Computed values

formula, case, method, remark, nuclear quadrupole coupling constant C_Q of ¹⁷O [MHz], asymmetry ηQ of the quadrupole coupling tensor
amorphous Ga-Zn mixed oxide with a molar Ga-to-Zn ratio of 1:1, "O atom (bonded to 1 Ga and 3 Zn; 2.99 Å from the defect) at interstitial H (charge -1; as H on metal; nearest metals Zn at 1.6 Å, Zn at 1.8 Å, Ga at 2.9 Å, Zn at 3.2 Å and Zn at 3.3 Å)", r2SCAN, such values missed their lab check; a learned potential made the glass; usually not the lowest form at this charge, 1.63, 0.71